Compound; Symmetry; Case; Functional; Remark; Defect formation energy [eV]
Ag2HgSiSe2Te2; C2; neutral Cu interstitial, 32-atom cell, from the pure elements; HSE06; doubtful: it includes the strain energy of another functional's geometry; 1.10
AgPd3Ca2Sb4; P-4m2, tetragonal; neutral Sb vacancy defect (Vac_Sb) (site 1 of 3), pure-element reservoirs, 30-atom supercell; LDA; doubtful: it includes the strain energy of another functional's geometry; 1.58
ordered In0.75Ga0.25P0.5As0.5; Fmm2, orthorhombic; neutral P vacancy defect (Vac_P), pure-element reservoirs, 32-atom supercell; r2SCAN+D4; doubtful: it includes the strain energy of another functional's geometry; 2.92
CuSnSbSe3; P21/m; neutral Sn interstitial, 24-atom cell, from the pure elements; r2SCAN; -; 1.16
Ag3KRb2Sb2; R-3m, rhombohedral; neutral K-on-Ag antisite defect (K_Ag), pure-element reservoirs, 32-atom supercell; HSE06; doubtful: it includes the strain energy of another functional's geometry; 0.73
Sn2Pb5Se7; Immm, orthorhombic; neutral Sn-on-Se antisite defect (Sn_Se) (site 4 of 4), pure-element reservoirs, 28-atom supercell; MACE-MPA-0 (machine-learned potential); -; 2.20
Ru5Rh; C2/m; neutral Rh vacancy, 36-atom cell, Rh-rich; r2SCAN; -; 2.51
Sc6Sb3AsSe2; C2/m, monoclinic; neutral Sb-on-Se antisite defect (Sb_Se), pure-element reservoirs, 36-atom supercell; PET-OMat-S (machine-learned potential); -; 1.45
Zr3TiN4; Cmmm; neutral N vacancy (next to 2 Ti and 4 Zr), 32-atom cell, from the pure elements; r2SCAN+SOC; -; 3.20
Rh6CaGe3Sb; P-6m2, hexagonal; neutral interstitial B atom (B_i), pure-element reservoirs, 33-atom supercell; HSE06; doubtful: it includes the strain energy of another functional's geometry; 1.02
Ni2LaGeN; C2/c, monoclinic; neutral Ni vacancy defect (Vac_Ni), pure-element reservoirs, 30-atom supercell; HSE06; doubtful: it includes the strain energy of another functional's geometry; 1.49
Sn4CuPd; Fmmm, orthorhombic; neutral Pd vacancy defect (Vac_Pd), pure-element reservoirs, 24-atom supercell; PBEsol; -; 1.27
Ca5NbN4F2; Amm2; neutral F vacancy, 36-atom cell, from the pure elements; HSE06; doubtful: it includes the strain energy of another functional's geometry; 5.00
ScBaB2O6; R-3, rhombohedral; neutral Ba vacancy defect (Vac_Ba), pure-element reservoirs, 40-atom supercell; r2SCAN; -; 11.37
Y3SeS2; P-3m1, trigonal; neutral Y vacancy defect (Vac_Y) (next to 3 S and 3 Se), pure-element reservoirs, 24-atom supercell; HSE06; doubtful: it includes the strain energy of another functional's geometry; 0.63
Ag3GaBi3S8; R-3m; neutral Bi vacancy, 30-atom cell, from the pure elements; PBEsol; -; 2.67
Al5Co2Ta; I4/mmm, tetragonal; neutral Co vacancy defect (Vac_Co), pure-element reservoirs, 40-atom supercell; r2SCAN+rVV10; -; 1.33
Zn11CoMg; P-1, triclinic; neutral Zn vacancy defect (Vac_Zn) (next to 1 Co, 2 Mg and 9 Zn), pure-element reservoirs, 26-atom supercell; MACE-MPA-0 (machine-learned potential); -; 0.43
Sn3HfO8; P2, monoclinic; neutral O vacancy defect (Vac_O) (site 1 of 4), pure-element reservoirs, 24-atom supercell; N12; doubtful: it includes the strain energy of another functional's geometry; 4.20
SnGe11; Pm, monoclinic; neutral Ge vacancy defect (Vac_Ge) (site 2 of 11), 24-atom host supercell, Sn-rich regime; PET-OMAD-S (machine-learned potential); doubtful: a label or description may not fit the structure that was computed; 1.41
ZnCu2GeS2Te2; Fmm2, orthorhombic; neutral Ge vacancy defect (Vac_Ge), pure-element reservoirs, 32-atom supercell; r2SCAN; -; 1.40
Mo2WS5Te; P3m1, trigonal; neutral W-on-S antisite defect (W_S) (site 1 of 5), pure-element reservoirs, 63-atom supercell; rVV10; -; 5.68
Ta5Si3N; P6_3/mcm, hexagonal; neutral Ta vacancy defect (Vac_Ta) (8-fold site), pure-element reservoirs, 36-atom supercell; GAM; doubtful: it includes the strain energy of another functional's geometry; 3.71
Ca2Cu3Ge; P63/mmc; neutral Cu vacancy, 36-atom cell, from the pure elements; PET-OMat-S (machine-learned potential); -; 0.87
Ni7V; P-6m2, hexagonal; neutral Ni vacancy defect (Va_Ni) (site 1 of 3), 24-atom host supercell, Ni-rich regime; PBEsol; -; 1.65
AlZnY2; P4/mmm, tetragonal; neutral interstitial H atom (H_i), pure-element reservoirs, 32-atom supercell; vdW-DF2; doubtful: it includes the strain energy of another functional's geometry; -0.19
VHf4TaC6; P1; neutral C vacancy (next to 4 Hf and 2 V), 36-atom cell, from the pure elements; mBEEF; doubtful: it includes the strain energy of another functional's geometry; 0.28
Al6GaPAs6; R3m, rhombohedral; neutral Al vacancy defect (Vac_Al) (site 3 of 6), pure-element reservoirs, 42-atom supercell; PBEsol; -; 3.91
LuNi4Cd; F-43m; neutral Lu vacancy, 24-atom cell, from the pure elements; SevenNet-0 (machine-learned potential); -; 3.50
ZnLa2O2; I4/mmm, tetragonal; neutral interstitial La (La_i), pure-element reservoirs, 25-atom supercell; PBEsol; -; 2.41
Al10Cu2Pt3; C2/m, monoclinic; neutral Al-on-Pt antisite defect (Al_Pt) (site 1 of 2), pure-element reservoirs, 45-atom supercell; r2SCAN+SOC; doubtful: it includes the strain energy of another functional's geometry; 2.98
AlLaCa2N; P4/mmm, tetragonal; neutral Ca vacancy defect (Vac_Ca), pure-element reservoirs, 30-atom supercell; r2SCAN; -; 2.44